Simulation summary

double perovskite Sr2NdTaO6 by DFT (r2SCAN) -> bulk modulus B 141 GPa
orthorhombic K2Cu2SnTe4 in Fmm2, no. 42, (010) slab by r²SCAN+rVV10 -> γ_surf 0.3 J/m2
tetragonal Ca3MgS4 in P4/mmm, no. 123 by hybrid DFT (HSE06) -> calculated energy gap 3.4 eV
orthorhombic SrAcRh in Pnma, no. 62, (101) slab by DFT (r2SCAN) -> WF 2.4 eV
tetragonal K3AgSn3Se8 in P4/nbm, no. 125 by DFT (r2SCAN) -> crystallographic density D_x 4.41 g cm⁻³, energy relative to competing phases 1 meV per atom, cohesive energy per atom 3.15 eV/atom [observed: density = 4.592 g/cm³ (tetragonal, single crystal, calculated from X-ray cell)]
hexagonal lithium metathiogermanate in P6_1, no. 169 by DFT (r2SCAN) -> high-frequency dielectric constant ε_∞ (r2SCAN) 4.37
tetragonal Sc5GeTe4 in I4/m, no. 87 by DFT-PBEsol -> G 37 GPa, Young's modulus (Y) 95 GPa
Ba2CuIrO6 in I4/m by DFT (r2SCAN) -> formation energy -1.8 eV/atom